DFT results

Al2CO [Pna21] by r2SCAN+rVV10 (remark: with a line 74% as strong at 783 cm⁻¹) => wavenumber of the most intense Raman band in the 700–1400 cm⁻¹ region 723 cm⁻¹